Simulation summary

a free-standing (111) film of 5 cation layers cut from polar orthorhombic (Pca21) Hf0.5Zr0.5O2, polar axis c, Hf and Zr in alternate planes, with 4 H2O taken up on each face per 45 Å² cell by LDA on r2SCAN+rVV10 geometries (remark: not checked against measurements; includes the effect of the field from its faces' net charge) -> surface excess energy per unit area relative to the parent crystal and gaseous H2O at 0 K, averaged over both sides -0.595 J/m2, energy measured from the monoclinic (P21/c) bulk and a reservoir of free H2O at 0 K -125.4 meV per cation
substrate-free ZrO2 film with a thickness of 5 cation layers, cut parallel to the (111) plane of the polar Pca21 crystal, c as the polar axis, biaxial strain of -1.5%, no adsorbates by r2SCAN on r2SCAN+rVV10 geometries (remark: not checked against measurements; includes the effect of the field from its faces' net charge) -> (E_slab − N·E_bulk)/(2A), with E_bulk at the same strain as the slab 1.294 J/m2, ΔE vs. unstrained bulk m-phase (P21/c) 432.7 meV per cation
a free-standing (001) film of 4 cation layers cut from polar orthorhombic (Pca21) HfO2, polar axis c, in-plane lattice relaxed, with areas as cut, bare, faces named by its polarization as cut by r2SCAN+rVV10 (remark: not checked against measurements; the film left that phase as it relaxed, and what it became depends on the search) -> surface excess energy per unit area relative to the parent crystal, averaged over both sides 1.478 J/m2, ΔE vs. bulk monoclinic (P21/c) 649.1 meV per cation, vacuum level of the positively polarized surface relative to the negatively polarized surface 0.00 eV
a free-standing (001) film of 6 cation layers cut from θ (C2/m) Al2O3, indexed on a 11.8 × 2.9 × 5.6 Å cell, in-plane lattice relaxed, with areas as cut, bare by PBEsol on r2SCAN+rVV10 geometries (remark: not checked against measurements; the film left that phase as it relaxed, and what it became depends on the search) -> surface excess energy per unit area relative to the parent crystal, averaged over both sides 1.744 J/m2, energy relative to the bulk α (corundum, R-3c) phase 404.7 meV per cation, magnitude of the vacuum potential step across the slab 0.01 eV